| compound | symmetry | system | functional | remark | density of states N(E) averaged over approximately E_F ± 0.4 eV [states/eV per atom] |
|---|---|---|---|---|---|
| NbMo2ReS8 | Pmm2 | F_S center (next to 1 Mo and 2 Nb), substituted fraction x = 1/16 | rVV10 | - | 0.369 |
| InAuCuBi | P3m1 | neutral C interstitial, 36-atom cell | DFT-PBEsol | - | 0.369 |
| Cu3AsSe4 | I-42m | Cd_Cu center (site 1 of 2), Cd doping level: 16.7% | DFT-r2SCAN | doubtful: the average over energy may be far from the value at the Fermi level itself, and can even change the other way | 0.331 |
| BaSrMg2Si2 | P4mm | neutral Sr_Mg center, supercell of 24 atoms | DFT-PBEsol | - | 0.191 |
| 2Ha-TaSe2 | - | Sb_Se center, Sb doping level: 2.78% | HSE06+D3(BJ) | doubtful: the cells may differ in a second way, such as a distortion that only some of them made, so their differences needn't come from the stated change | 0.413 |
| Au6Sn2Bi | C2/c | - | r2SCAN+D3(BJ) | - | 0.346 |
| Mg5PdZn2 | Fmmm | Au_Pd center, substituted fraction x = 1/8 | DFT-r2SCAN | - | 0.300 |
| Sn3Ge4Si5 | P1 | neutral V_Ge center (site 1 of 4), supercell of 24 atoms | rev-vdW-DF2 | - | 0.188 |